r²SCAN gives NaCrNpO₆ [C2/c] a b-axis hole effective mass of 2.9 m_e, a hole mass along the a-axis of 4.5 m_e and an effective mass of holes in the c direction of 37 m_e.
r²SCAN+rVV10 gives C6H5NO5S [P-1] a hole mass 6° off the ab-plane normal of 11 m_e.
r²SCAN+U predicts that Li₂RaMnV₂O₈ [P-3] has a m* of holes parallel to the (001) plane of 11 m_e and an effective mass of holes in the c direction of 17 m_e.
r²SCAN predicts that SrCaTc₂O₈ [I-4] has a m* of holes parallel to the (001) plane of 5.0 m_e.
r²SCAN predicts that BaAsF5 [P-1] has a valence-band hole effective mass at an angle of 9° to a of 6.3 m_e, a hole mass 8° off the (010) normal of 14 m_e and a hole mass 6° off the ab-plane normal of 22 m_e.
r²SCAN gives K₃Li₂PbF₉ [P-3m1] a m* of holes parallel to the (001) plane of 3.4 m_e.
r²SCAN+U gives Mn₂Nb₃VO₁₂ [Pc] a valence-band hole effective mass at an angle of 9° to a of 6.4 m_e, a b-axis hole effective mass of 14 m_e and a hole mass 9° off the ab-plane normal of 15 m_e.
r²SCAN+rVV10 predicts that C6H9NO3 [Pca21] has an effective mass of holes in the c direction of 3.3 m_e, a hole mass along the a-axis of 5.3 m_e and a b-axis hole effective mass of 6.5 m_e.
r²SCAN gives Sr₂ScReO₆ [P2₁/c] a valence-band hole effective mass at an angle of 3° to a of 2.9 m_e, a b-axis hole effective mass of 4.4 m_e and a hole mass 3° off the ab-plane normal of 39 m_e.
r²SCAN+rVV10 predicts that MgBeTe₂ [P-4m2] has a m* of holes parallel to the (001) plane of 0.49 m_e and an effective mass of holes in the c direction of 0.91 m_e.
r²SCAN+rVV10 gives Ca₃SmSb₃ [Cc] a b-axis hole effective mass of 0.22 m_e, a hole mass 2° off the ab-plane normal of 0.28 m_e and a valence-band hole effective mass at an angle of 2° to a of 0.33 m_e.
r²SCAN predicts that Na3PuS4 [P2/c] has a b-axis hole effective mass of 1.4 m_e, a hole effective mass along [101] of 2.5 m_e and an effective mass of holes in a direction inclined at 2° to [10−1] of 14 m_e.
r²SCAN+rVV10 gives Rb₂AgPSe₄ [P-1] a b-axis hole effective mass of 0.74 m_e, an effective mass of holes at 17° to the bc-plane normal of 3.1 m_e and a hole mass 5° off the ab-plane normal of 5.8 m_e.
r²SCAN+rVV10 gives SrCaSe2 [P4/mmm] a m* of holes parallel to the (001) plane of 0.77 m_e and an effective mass of holes in the c direction of 0.80 m_e.
r²SCAN predicts that RbGe₃TaO₉ [P-6c2] has a m* of holes parallel to the (001) plane of 14 m_e and an effective mass of holes in the c direction of 1.4 m_e.
r²SCAN gives Li₆NICl₂ [C2/m] a hole mass along the a-axis of 1.3 m_e, a b-axis hole effective mass of 5.3 m_e and an effective mass of holes along c* of 41 m_e.
r²SCAN predicts that NaCu₃Te₂ [R-3m] has a m* of holes parallel to the (001) plane of 0.87 m_e and an effective mass of holes in the c direction of 3.9 m_e.
r²SCAN+rVV10 predicts that KBrF [I4/mmm] has a m* of holes parallel to the (001) plane of 1.1 m_e.
r²SCAN+rVV10 gives CH₃O₃ [P2₁/c] an effective mass of holes in a direction inclined at 24° to [101] of 1.5 m_e, a b-axis hole effective mass of 14 m_e and an effective mass of holes in a direction inclined at 12° to [10−1] of 42 m_e.
r²SCAN predicts that HoYAc₂O₆ [P2₁/c] has a valence-band hole effective mass at an angle of 2° to a of 2.4 m_e, a b-axis hole effective mass of 4.3 m_e and a hole mass 2° off the ab-plane normal of 4.8 m_e.
r²SCAN+rVV10 predicts that Na₅AtBr₄ [C2/m] has a b-axis hole effective mass of 0.32 m_e.
r²SCAN+rVV10 predicts that KNaCe₂S₄ [Imma] has a hole mass along the a-axis of 31 m_e.
r²SCAN+rVV10 gives TlInP₂S₇ [C2] a b-axis hole effective mass of 0.83 m_e, a m* of holes at 2° from the c-axis of 1.6 m_e and an effective mass of holes at 2° to the bc-plane normal of 3.9 m_e.
r²SCAN predicts that wülfingite (Zn(OH)₂) has a b-axis hole effective mass of 2.4 m_e, an effective mass of holes in the c direction of 3.2 m_e and a hole mass along the a-axis of 7.7 m_e.